tetragonal HfCoGa₅ [P4/mmm], H at an interstitial site (Hᵢ) by GGA-PBE → binding energy of one added H atom -0.80 eV, volume that one added H atom takes up 3.8 Å³, change of the cell's net moment with one H atom added 0.00 μB
zircon-type SmVO₄ by r²SCAN (remark: 4f moments left out) → net magnetic moment 0.0 μB per atom
orthorhombic ScRuH [Pmma], (010) surface plane by r²SCAN → surface energy 2.4 J/m²
cubic PmMg₂ [Fd3̄m] by r²SCAN (remark: 4f moments left out) → net magnetic moment 0.0 μB per atom
tetragonal NiRhAs [P4/nmm] by r²SCAN → density 10.01 g/cm³, energy above competing phases -42 meV/atom, cohesive energy 4.75 eV/atom, states at Fermi level 0.14 per eV per atom [observed: density 10.19 g/cm³ (zaccariniite, Cu2Sb type, calculated from X-ray cell)]
LaRu2Al3 [P6/mmm] by r²SCAN → formation energy -0.6 eV per atom
Be/Te co-doped GaAs (Be: 10^20.7 cm⁻³, Te: 10^18.2 cm⁻³, growth temperature: 900 °C, anion share: 0.77) by VASP (PBEsol) (remark: in holes, at the solubility limit) → log10 of the doping limit per cm³ 20.84
InSiAsO6 [P312], (10-12) surface by G₀W₀@r²SCAN, with the vacuum from r²SCAN → ionisation energy by G0W0 9.67 eV, electron affinity by G0W0 4.27 eV
tetragonal Rb₂CdF₄ [I4/mmm] by r²SCAN → mean electron effective mass 0.53 electron masses
orthorhombic NiGe₂ [Cmce] by r²SCAN → net magnetic moment 0.0 μB per atom
cubic Sc₆Pt₈F₃ [Pm3̄m] by r²SCAN+rVV10 → net magnetic moment 0.1 μB per atom
tetragonal Ba₂Pt₂BeI₂ [I4/mmm] by r²SCAN → formation energy -1.3 eV per atom
rhombohedral Cs₂CeB₆O₁₂ [R3̄] by r²SCAN+rVV10 → density 3.76 g/cm³, energy above competing phases 40 meV/atom, cohesive energy 6.46 eV/atom
trigonal LiTiON [P3̄m1] by HSE → computed least direct gap 3.05 eV
monoclinic Li₄MoO₅ [C2/c] by GGA-PBEsol → formation energy -2.2 eV per atom
Σ7(213̄0) GB in Ru with two segregated B solutes by VASP (PBEsol) → boundary energy -0.608 J/m², work of separation 5.95 J/m², embrittling potency -0.194 eV per solute
WS₂ with 10^18 arsenic dopant atoms per cubic centimetre, synthesized at 900 °C with the anion share set to 0.1 by VASP (PBEsol) → log10 of the holes per cm³ 17.55, supersaturation -0.549 eV
rhombohedral ordered Ga₀.₅Al₁.₅O₃ [R3] by r²SCAN → hole self-trapping energy 0.82 eV, depth of the self-trapped hole's level 2.33 eV
orthorhombic YCuS₂ [Pnma] by HSE → computed least direct gap 2.74 eV
Si, doped with 10^18.5 cm⁻³ Ga, grown at 1200 °C by our DFT code (r²SCAN) → log10 of the holes per cm³ 18.38, acceptor level 0.0398 eV, log10 of the solubility per cm³ 20.51
Y2NiRu [Pm-3m] by r²SCAN → formation energy -0.4 eV per atom
rhombohedral RbNdO₂ [R3̄m] by r²SCAN (remark: 4f levels left out) → computed band gap 3.9 eV
HF assisted by trifluoroacetic acid at T = 250 °C and P = 20000 Pa by our DFT code (PBE-D3) (remark: the pressure is the additive's, beside 1,000 Pa of HF) → helper's saddle energy on nitride -0.64 eV, helper's share of the nitride's rate 0.97, helper's saddle energy on oxide 0.03 eV, log10 of the nitride's etch rate in nm/min 0.91, log10 of the selectivity for nitride 4.37
cubic AcAuPb [F4̄3m] by r²SCAN → density 11.04 g/cm³, energy above competing phases -57 meV/atom, cohesive energy 4.08 eV/atom, states at Fermi level 0.03 per eV per atom
orthorhombic IrB [Cmcm] by r²SCAN → formation energy -0.1 eV per atom
tetragonal ZrCu₄Al₈ [I4/mmm] by r²SCAN → net magnetic moment 0.0 μB per atom
trigonal Sr₃MgV₂O₉ [P3̄m1] by r²SCAN → volume 12 Å³ per atom
orthorhombic ZnBeO₂ [Pna2₁] by r²SCAN → hole self-trapping energy 0.21 eV, depth of the self-trapped hole's level 0.79 eV
YRh3B2 [P6/mmm], (10-11) surface by r²SCAN+rVV10 → surface energy 2.2 J/m²
orthorhombic SrLaAl₄ [Immm] by r²SCAN → volume 27 Å³ per atom
fluorite-type SrCl₂ [Fm3̄m] by r²SCAN → hole self-trapping energy 0.92 eV, depth of the self-trapped hole's level 2.96 eV, hole hopping barrier 0.13 eV
C–Si pair in Ga₃₂In₄N₃₆ by VASP (PBE+U) → level above the valence edge 0.2338 eV, barrier to hole capture 0.0101 eV, DLTS peak temperature 112 K, radiative electron capture coefficient 3.39 10⁻¹³ cm³/s